First-principles data

r2SCAN+rVV10 gives Fr2PuBr6 [P-3m1] a formation energy of -1.9 eV per atom.